When asymmetric CSL boundary of fcc Rh with an O interstitial, Σ75, 52.2°, (3 -4 0)/(2 -11 10) (site ranked 1 of 164 from the most stable by a learned potential, 0.92 solute atoms per nm²) is calculated with r2SCAN meta-GGA, the shortest O-Rh contact is 1.99 Å, the Bader-analysis charge state of the oxygen solute (negative = electrons gained) is -0.87 e and the V_Vor of solute O is 11.7 Å³.